Formula	System	Theory	Remark	E_rem, lowest value among the sites found, any ligands sourced from the surface [eV]
initially bare In0.5Ga0.5As(110), after adsorbing 2.7 Cl per nm²	removal of one surface atom as InCl(g), 1.46 nm² cell	HSE06//r²SCAN+rVV10	not checked against measurements; a rebuilt layer, which a real surface needn't reach; an upper bound; the alloy is an ordered stand-in	2.23
(11̄02)-oriented α-Al₂O₃ with 8.2 HBr/nm² adsorbed on a previously adsorbate-free surface	removal of one surface atom as H2O(g), 1.22 nm² slab cell	rev-vdW-DF2//r²SCAN+rVV10	not checked against measurements; a rebuilt layer, which a real surface needn't reach; an upper bound	1.95
initially bare InP(110), after adsorbing 12.2 O per nm²	removal of one surface atom as InO(g), 1.47 nm² cell	rev-vdW-DF2//r²SCAN+rVV10	not checked against measurements; a rebuilt layer, which a real surface needn't reach; an upper bound	4.91
Rh(111) surface carrying 5.4 adsorbed chlorine atoms per nm², with no termination before adsorption	removal of one surface atom as Rh(g), 0.75 nm² slab cell	r²SCAN+rVV10	not checked against measurements; an upper bound; r2SCAN+rVV10's magnetism here may be an artefact	6.71
initially clean monoclinic WO₃(001) with 2.8 O per nm² each replaced by 2 F	removal of one surface atom as WO2F2(g), 1.08 nm² slab cell	r²SCAN+rVV10	not checked against measurements; an upper bound	3.97
Cu(100) surface carrying 15.8 adsorbed fluorine atoms per nm², with no termination before adsorption	removal of one surface atom as CuF2(g), 1.01 nm² slab cell	rev-vdW-DF2//r²SCAN+rVV10	not checked against measurements; a rebuilt layer, which a real surface needn't reach; an upper bound	2.12
SrTiO₃(001) (tetragonal, TiO₂-terminated), bare before adsorption of 5.0 HCl per nm²	removal of one surface atom as TiCl4(g), 1.21 nm² slab cell	rev-vdW-DF2//r²SCAN+rVV10	not checked against measurements; a rebuilt layer, which a real surface needn't reach; an upper bound	4.98
initially bare anatase TiO2(001), after adsorbing 3.1 HF per nm²	removal of one surface atom as TiF4(g), 1.28 nm² cell	HSE06//r²SCAN+rVV10	not checked against measurements; a rebuilt layer, which a real surface needn't reach; an upper bound; the starting surface has a lower form	5.63
surface obtained from bare rutile GeO₂(110) by removing 2.8 O per nm² and incorporating 2 Cl for every O lost	removal of one surface atom as GeCl4(g), 1.07 nm² slab cell	RPBE//r²SCAN+rVV10	not checked against measurements; an upper bound; sensitive to the slab's thickness	-0.54
7.5 HBr nm⁻² on initially bare 4H-SiC(112̄0)	removal of one surface atom as SiBr4(g), 1.07 nm² slab cell	r²SCAN+rVV10	not checked against measurements; an upper bound	8.74
rearranged a-Si₃N₄ with F and NH, loaded with 5.2 adsorbed HF per nm²	removal of one surface atom as SiF4(g), 1.16 nm² slab cell	rev-vdW-DF2//r²SCAN+rVV10	not checked against measurements; a rebuilt layer, which a real surface needn't reach; an upper bound; one patch of a glass that a learned potential made	2.98
RuAl (110) surface, bare before adsorption, with 12.0 × 10¹⁴ O atoms/cm² adsorbed	removal of one surface atom as RuO4(g), 1.00 nm² slab cell	r²SCAN+rVV10	not checked against measurements; a rebuilt layer, which a real surface needn't reach; an upper bound; r2SCAN+rVV10's magnetism here may be an artefact	20.80
diamond(100)-(2×1), with one H on each dimer atom, after replacing 11.9 H per nm² by F	removal of one surface atom as CF2(g), 1.01 nm² slab cell	r²SCAN+rVV10	not checked against measurements; an upper bound	7.93
Ge(111):Cl (1 ML Cl on the top Ge atoms) after adsorption of 7.2 O per nm²	removal of one surface atom as GeO(g), 1.25 nm² slab cell	rev-vdW-DF2//r²SCAN+rVV10	not checked against measurements; a rebuilt layer, which a real surface needn't reach; an upper bound	2.97